According to RPBE on r2SCAN+rVV10 geometries, single Sc atom on suspended single-layer 1T-TiS2 with one V_S in the top face (remark: the same calculation in r2SCAN+rVV10 missed its lab check) has a saddle-point energy for permeation relative to the free atom of -3.68 eV and an energy at the through-sheet saddle point with respect to an adatom on the defect-free sheet of 1.86 eV.
According to r2SCAN-D4//ωB97X-D3(BJ), the complex between the products NiI2 and HCl of the gas-phase NiClI + HI protolysis (2S+1 = 3) (remark: not checked against measurements) has an enthalpy relative to the separated reactants at 298 K of -53.6 kJ mol⁻¹.
According to PBEsol on HSE06 geometries, Zn on Al's site in wurtzite AlN in P63mc (charge +1, spin 1, about Cs symmetry, nucleus: Zn with 4 N at 1.92 to 2.15 Å, part of the defect, 2.12 Å from the atom with the most spin) (remark: the isotropic part lacks core polarization) has an isotropic part of the zinc-67 hyperfine coupling of -21.5 MHz and a ⁶⁷Zn anisotropic hyperfine constant b (A∥ = a + 2b) of -1.32 MHz.
According to LAK on r2SCAN geometries, Zn2SnO4 (P4122) with 6.25% Ce substitution for Zn (1.5×10²¹ cm⁻³) (periodically repeated neutral dopants, site with 4 O neighbors and point symmetry 2, r2SCAN lattice constants of the pristine host, no SOC) (remark: not checked against measurements; one dopant per cell can't show mixed charge states) has a number of free electrons per dopant atom of 1.
According to DFT-PBEsol, the band of the antisymmetric C-H stretch of CH3 bonded to N (the lower in wavenumber of 2 such; 2 modes per cell) at the reacting site after the step Si-H* + Mo(NtBu)2(NMe2)2 → Si-Mo(NtBu)2(NMe2)* + HNMe2 on Si(100)-(2×1), with one H on each dimer atom (1.2 nm² cell) (remark: not checked against measurements; the product may have lower forms; rough, from few k-points) has an absolute IR intensity A per cell (E ∥ surface, both directions summed) of 28 km/mol.
At the r2SCAN+rVV10 level, the band of the bend of OH bonded to Si (mixed with the Si-O stretch of OH bonded to Si; motion of the slab's own bonds; the higher in wavenumber of 2 such; 4 modes per cell) at the reacting site before the step O-SiMe3* + BCl3 → O-BCl2* + SiMe3Cl (earlier: SiMe3(NMe2) binds at O-H and loses NMe2 as HNMe2) on α-cristobalite SiO2(101) with 4.9 single silanols per nm² (1.6 nm² cell) (remark: such values missed their lab check in r2SCAN+rVV10) shows an intensity-weighted harmonic frequency ΣI_iω_i/ΣI_i of 981 1/cm.
At the DD-r2SCAN level, a complex of Si replacing Ga and Si replacing As in gallium arsenide (ground-state structure at each charge state q) shows an Ω_rel at q = 0 of -4.7 Å³, a rate of change of formation energy with (001) in-plane biaxial tensile strain at charge 0 of 25 meV/%, a strain derivative of the defect formation energy for uniaxial stress along [110] (tensile strain positive), charge state 0, minimum over defect orientations of 11 meV/% and a strain sensitivity of the defect formation energy under [110] uniaxial tensile stress, signed maximum over orientations (q = 0) of 13 meV/%.
At the r2SCAN with semicore states level, an O atom (bonded to 2 In and 1 Ga at 1.85 to 2.22 Å) in a-In-Ga-O (cation ratio In:Ga = 3:1) (non-defective cell, melt-quench realization 5) (remark: such values missed their lab check; a learned potential made the glass) shows a ¹⁷O quadrupolar coupling constant C_Q of 5.64 MHz.
At the ωB97M(2) with measured sublimation enthalpies level, the reaction Co(Me-amd)2(g) + 2 Al(CH3)3(g) → Co(s) + 2 Al(Me-amd)(CH3)2(g) + C2H6(g) (Me-amd: N,N'-dimethylacetamidinate) (remark: the same calculation in ωB97M-V missed its lab check) shows a ΔH(298 K) of reaction of -4.45 eV.
According to r2SCAN+rVV10, the etch step *ZnF + HF(g) → *ZnF-F + H (on 1 O), where F is shared with Zn and Zn (HF splitting its H-F bond) on fluorinated ZnO(10-10) (wurtzite) with an F coverage of 11.9 nm⁻² (site Zn initially bonded to O (1.88 Å), O (1.93 Å), O (1.99 Å) and F (2.05 Å), 1.34 nm² cell) (remark: not checked against measurements; the surface is metastable, as it has a lower form) has an adsorption energy ΔE_ads of the unreacted species (more negative = more strongly bound) of -0.58 eV and an energy change on forming the product from the separated reactants of -1.14 eV.
At the TASK on r2SCAN geometries level, α-Ga2O3 (R-3c) with Sn at 3.12% of the Ga positions and a dopant density of 1.3 × 10²¹ /cm³ (periodically doped with neutral impurities, r2SCAN cell parameters from before doping, excluding SOC) (remark: the same calculation in HSE06 missed its lab check) shows a m_opt,∥c (undoped host, RBA, matched electron concentration) of 0.465 m_0 and a m*_opt ⊥ c (undoped host, rigid bands, same n) of 0.438 m_0.
According to r2SCAN+rVV10, a surface Cu atom (bonded to 9 Cu, and to N of the adsorbate; 0.2 Å above the adsorbate-free surface's top heavy atom; one of 2 alike) beside intact adsorbed Sb(NMe2)3 on bare Cu(111) (coverage 1.14 per nm²) has a d_min(Cu–Cu) of 2.49 Å, a maximum Cu–Cu bond length of 2.65 Å and a bond length between surface Cu and adsorbate N of 2.02 Å.
At the PBEsol on r2SCAN+rVV10 geometries level, a T-phase (P42/nmc) Hf0.5Zr0.5O2 (101) film with 6 layers of metal ions and vacuum on both sides (indexed on a 3.6 × 3.6 × 5.2 Å cell, Hf and Zr in alternate planes, with 2 H2O taken up on each face, doped with 2 Y for Hf and 1 O vacancy per 45 Å² cell, dopants in the second cation layer at the face with the higher vacuum level before doping) (remark: the same calculation in r2SCAN+rVV10 missed its lab check) shows a ΔE_seg of Y from the middle of the slab (favorable if < 0) of -0.067 eV per Y.
At the r2SCAN+rVV10 level, an (010)-oriented 180° domain boundary in polar orthorhombic HfO2, space group Pca2_1 (tetragonal motif and polar-layer registry both preserved, strains εaa = 0% and εbb = +1.5% transverse to the polarization) shows a ⟨d(Hf)⟩ in the domain interior of 2.150 Å, a mean Hf bond length at the domain wall of 2.166 Å and an average Hf bond length in the activated state for wall propagation of 2.232 Å.
According to r2SCAN+rVV10, the etch step (*N)2(*NH)Si(OH) + H2O(g) + H2O(g) → (*N)(*NH)Si(OH)2 + *NH + H2O(g) (H2O breaking the Si-N back bond (to *N), with a second H2O as the proton's relay) on β-phase Si3N4 (0001) surface functionalized with OH at 6.0 groups/nm² and NH at 6.0 groups/nm² (supercell cross-section 1.50 nm²) (remark: the surface is metastable, as it has a lower form) has an equilibrium length of the product's new Si-O bond of 1.66 Å and an equilibrium length of the product's new N-H bond of 1.01 Å.
According to RPBE//rev-vdW-DF2, the elementary step SiH2Cl2* → SiHCl2* + H* on δ-phase Ni2Si(100) in the b < a < c axis setting (Ni termination) with Si pre-adsorbed at 13.4 per nm² (cell cross-section 1.05 nm^2) (remark: the surface itself rearranges; it binds differently on the clean surface) has an ETS(covered) − ETS(clean), both relative to the gas phase of 1.86 eV.
At the binary-encounter-Bethe (BEB) theory on Hartree-Fock orbitals with an ωB97M-V threshold level, gaseous As(NH2)(OtBu)2 (name: aminobis(tert-butoxy)arsine) (remark: not checked against measurements) shows a total electron-impact ionization cross section at 70 eV of 29.0 Å², a total electron-impact ionization cross section at 100 eV of 28.7 Å², a total electron-impact ionization cross section at 200 eV of 23.1 Å², a total electron-impact ionization cross section at 500 eV of 13.7 Å² and a total electron-impact ionization cross section at 1000 eV of 8.35 Å².
At the r2SCAN on r2SCAN+rVV10 geometries level, a W atom (in a molecule with no bond to the surface; bonded to 6 C) of intact adsorbed W(CO)6 on amorphous InGaZnO4 surface with OH at an areal density of 6.9 nm⁻² (coverage = 0.86/nm2) (remark: one small patch, and a learned potential made the glass; the surface is metastable, as it has a lower form) shows a Bader charge on W in the ground state of 1.57 e, a Bader charge on core-ionised W, counting the hole's positive charge of 1.32 e and a change in adsorbate Bader electron population from the ground state to the core-hole state (overestimates electron transfer) of 0.06.
At the ωB97M-V//r2SCAN+rVV10 level, C2H4 on GaN(0001), top Ga atoms three-quarters NH2-terminated and one-quarter NH3-terminated (non-dissociative adsorption, θ = 0.95 nm⁻²) (remark: not checked against measurements; the slab has an unscreened polarization field) shows an adsorption energy (negative if bound) of -0.25 eV.
At the rev-vdW-DF2 level, the reaction Al(C2H5)(acac)* → Al(acac)* + C2H5* on Al-terminated NiAl(100) (acac: acetylacetonate) (remark: this method missed its lab check; the barrier may be far too high, as the top wasn't joined to the reactant; no saddle, as the path falls straight to the products) shows a barrier along the proposed path, relative to the adsorbed reactant of 1.05 eV.
At the detailed balance with unit sticking on RPBE//rev-vdW-DF2 level, Rh(100) with adsorbed MeCpH (MeCpH: 1-methylcyclopentadiene) (remark: the same calculation in rev-vdW-DF2 missed its lab check on binding energies) shows a desorption rate constant at 200 °C, log10(k/s⁻¹) of 8.5, a desorption rate constant at 300 °C, log10(k/s⁻¹) of 10.2 and a desorption rate constant at 400 °C, log10(k/s⁻¹) of 11.4.
According to CCSD(T)//ωB97X-D3(BJ), the gas-phase DEA pathway from MoCl4(OH) to the fragment anion OH⁻ and its neutral counterpart MoCl4 (remark: not checked against measurements; some of this molecule's thresholds have a large triples correction) has a thermochemical threshold Eth(0 K) of 0.79 eV.
According to hybrid DFT (HSE06), oxygen vacancy (V_O) in amorphous aluminum tin zinc oxide with Al:Sn:Zn = 1:2:4 (EF = E_CBM, μ = ½E(O2)) (remark: a learned potential made the glass; not checked against measurements) has a SD of E_form over sites (charge state +2) of 0.76 eV and a SD of E_form over sites (charge state 0) of 0.38 eV.
According to DFT-PBEsol, the (20-21)/[1-210] symmetric tilt GB in hcp Ru (44-site bicrystal, 2.7 Å wide at its narrowest, GBs every 13 Å, 450 eV basis cutoff, strained along the GB normal at 0 K with lateral lattice constants fixed, ε = 0 at the pristine bicrystal length, positive = tensile) has a tensile stress at 0% strain of 0.1 GPa, a tensile stress at 3% strain of 15.9 GPa, a tensile stress at 6% strain of 27.8 GPa, a tensile stress at 9% strain of 36.1 GPa, a tensile stress at 12% strain of 39.3 GPa and a tensile stress at 12.75% strain of 39.3 GPa.
At the r2SCAN+rVV10 level, the removal of one surface atom as WI2(g) on initially bare W(110), after adsorbing 10.6 I per nm² (0.85 nm² cell) (remark: not checked against measurements; a rebuilt layer, which a real surface needn't reach; an upper bound) shows an E_removal (easiest site found, any ligands from the surface) of 3.31 eV.
According to HSE06-D3(BJ)//r2SCAN+rVV10 with a ωB97M-V cluster correction, the etch step (*Ge)GeHCl2 + HF(g) + H2O(g) → *GeH + GeHCl2F(g) + H2O(g) (HF breaking the last Ge-Ge back bond, with H2O as the proton's relay) on Ge(111), with one H on each top Ge atom (1.25 nm² cell) (remark: r2SCAN+rVV10 missed its lab check on barriers; a lower path may exist) has an E_act (adsorbed reactants → TS) of 2.11 eV, a relative TS energy (separated reactants = 0) of 1.37 eV, a ΔE‡_rev (adsorbed products → TS) of 1.59 eV and an overall energy barrier (largest increase from any state to a subsequent one, including desorption) of 2.11 eV.
At the optB88-vdW//rev-vdW-DF2 level, scission of a ring bond in cyclo[CCCHCH(O)CH]*, yielding CHCCCHCHO*, on Ir(100) (remark: the same calculation in rev-vdW-DF2 missed its lab check) shows an activation barrier relative to the adsorbed reactant of 1.01 eV.
According to r2SCAN with half a core hole, an O atom (neighbours Ga at 1.85 Å (which has 4 O), In at 2.10 Å (5 O), In at 2.18 Å (6 O); 3.98 Å from the defect) at an O vacancy (charge +2; the missing O was bonded to 3 Ga; nearest metals Ga at 2.0 Å, Ga at 2.2 Å, Ga at 2.3 Å, Ga at 3.2 Å and In at 3.5 Å) in a-In-Ga-O (cation ratio In:Ga = 1:1) (remark: such values missed their lab check; a learned potential made the glass) has an O K-edge XAS onset shift vs. the same atom in the defect-free structure of 0.30 eV and an O K-edge NEXAFS centroid shift referenced to the same atom without the defect of -0.05 eV.
According to HSE06 on r2SCAN geometries, a Zn atom (with a share of the trapped electrons; neighbours O at 1.95 and 2.13 Å; H at 1.64 Å; nearest metal Zn at 2.40 Å; 1.6 Å from the defect) at an O vacancy holding one H (charge -1; as H on metal; the missing O was bonded to 1 Ga and 3 Zn; nearest metals Zn at 1.6 Å, Zn at 2.2 Å, Zn at 2.2 Å, Ga at 2.3 Å and Zn at 3.3 Å) in amorphous Ga-Zn oxide (Ga:Zn = 1:5) (remark: such values missed their lab check; a learned potential made the glass; it may ionize in a larger cell; metals trap two of the electrons, and in HSE06 such forms are almost never as stable as charge +1) has a ⁶⁷Zn quadrupole coupling constant (C_Q) of 25.4 MHz and a quadrupolar asymmetry parameter ηQ of 0.53.
At the RPBE on r2SCAN geometries level, Ge diffusing by the vacancy mechanism in zirconium carbide in Fm-3m, cubic (substitutional on the C site, paired with V_C) (remark: not checked against measurements) shows an Eb(solute–vacancy), with Eb > 0 for attraction of 0.12 eV.
According to RPBE, cobalt aluminide in Pm-3m, cubic (compression ∥ [111], all other σij = 0) (remark: past the first instability in r2SCAN) has a compressive true stress σ_true at 30% compressive strain of 370.3 GPa.
At the r2SCAN+rVV10 on r2SCAN geometries level, one impact of a neutral 35 eV Ar atom on single layer of WS2 (at normal incidence, aiming point 0.1 Å from the highest-lying atom (S), impact line 0.10 Å from top S and 1.73 Å from W 1.6 Å deeper than the top, slab temperature 0 K, at the maximum of the force on the projectile) (remark: not checked against measurements; one trajectory, not a mean) shows a potential energy referenced to the undisturbed surface and a distant projectile of 16.93 eV.